{"formula": "MgSiO3 (amorphous)", "case": "one Ar atom, at one cell's bottleneck, in a ring of 3 Mg, 3 Si and 6 O atoms, centred 1.05 Å from the nearest atom of the undisturbed glass, closest contact Ar to Mg 2.29 Å, at the transition state", "xc": "r²SCAN+rVV10", "remark": "a learned potential made the glass; bonds of the glass change; a lower path may be missing", "net atomic charge on Ar (Bader) [e]": -0.03, "largest single-atom displacement of the glass network [Å]": 1.73, "glass strain energy [eV]": 2.45, "strain energy not recovered on removing the gas [eV]": 0.24}
{"formula": "amorphous Si44O66 cell representing SiOₓ at x = 1.5", "case": "one Ar atom, at one cell's bottleneck, in a ring of 6 Si and 6 O atoms, centred 1.95 Å from the nearest atom of the undisturbed glass, closest contact Ar to O 2.48 Å, at the transition state", "xc": "r²SCAN+rVV10", "remark": "the glass is a bond-switching model", "net atomic charge on Ar (Bader) [e]": -0.01, "largest single-atom displacement of the glass network [Å]": 0.57, "glass strain energy [eV]": 0.83}
{"formula": "Na2Si2O5 (amorphous)", "case": "one Ar atom, solute at rest in its lowest-energy site in one amorphous cell, centred 2.82 Å from the nearest atom of the solute-free host, minimum solute–host separation r(Ar–Na) = 2.89 Å", "xc": "r²SCAN+rVV10", "remark": "a learned potential made the glass", "net atomic charge on Ar (Bader) [e]": -0.02, "largest single-atom displacement of the glass network [Å]": 0.14, "glass strain energy [eV]": 0.04}
{"formula": "Ni3Si", "sg": "Pm-3m", "case": "Ar interstitial defect (Ar_i), preferred site: substitutional Ar_Si with a Si_Ni antisite and an off-lattice Ni, nearest neighbours of Ar: 11 Ni, 1 Si", "xc": "r²SCAN", "q_Bader(Ar) [e]": -0.19, "Ar Bader volume [Å^3]": 12.9}
{"formula": "Ta3N5 (amorphous)", "case": "one Ar atom, at one cell's bottleneck, in a ring of 5 Ta and 5 N atoms, centred 1.78 Å from the nearest atom of the undisturbed glass, closest contact Ar to N 2.44 Å, at the transition state", "xc": "r²SCAN+rVV10", "remark": "a learned potential made the glass; bonds of the glass change; a lower path may be missing", "net atomic charge on Ar (Bader) [e]": -0.06, "largest single-atom displacement of the glass network [Å]": 1.58, "glass strain energy [eV]": 3.05, "strain energy not recovered on removing the gas [eV]": 0.22}